{"compound": "amorphous InGaZnO4 of low density (4.75 g/cm³)", "system": "O atom (bonded to 3 In and 1 Ga; to 3 In without the defect; 3.57 Å from the defect) at interstitial H (charge -1; as a hydroxyl; nearest metals Zn at 2.5 Å, In at 2.9 Å, Ga at 3.3 Å, Ga at 3.4 Å and Zn at 3.6 Å)", "method": "r²SCAN", "remark": "such values missed their lab check; a learned potential made the glass; it may ionize in a larger cell; metals trap two of the electrons, and in HSE06 such forms are almost never as stable as charge +1", "¹⁷O C_Q [MHz]": 5.09, "quadrupolar asymmetry": 0.58}